compound  space group  case  functional  result
HfSnS4  P-3m1  on the lattice of HfTiS4  HISS+SOC  theoretical band gap 1.88 eV
Ti-Nb-Fe-Ru compound Ti6Nb3FeRu2  Cmmm, no. 65  -4.5% uniaxial strain parallel to [100]  HSE06  density of states within about 0.4 eV of the Fermi level 0.542 states/eV per atom; energy relative to the unstrained cell 14.74 meV/atom; uniaxial stress, positive in tension -7.061 GPa
TlGeP  P3m1  -  PET-OMat-S (machine-learned potential)  volume 27.1 Å³ per atom
InAg2Sb  P21/m  -  PET-OMat-S (machine-learned potential)  shear modulus (Hill average) 14.87 GPa; Young's modulus (Hill average) 41.17 GPa; Poisson's ratio (Hill average) 0.385; longitudinal speed of sound in a polycrystal 3.087 km/s; transverse speed of sound in a polycrystal 1.337 km/s; elastic Debye temperature 159.1 K